crystal & symmetry & method & result \\
\hline
VSnSe3Te & Cm & r²SCAN+D3(BJ) & density 5.817 g/cm³; mean distance to the nearest neighbour 2.598 Å; lattice constant a 13.88 Å; lattice constant b 3.540 Å; lattice constant c 6.807 Å; β of the conventional cell 114.3 ° \\
Mn2Co3Ge & P-3m1 & GGA-PBEsol & density 8.851 g/cm³; mean distance to the nearest neighbour 2.437 Å; lattice constant a 3.984 Å; lattice constant c 4.904 Å; mean distance from the Mn site to its 14 nearest neighbours 2.605 Å \\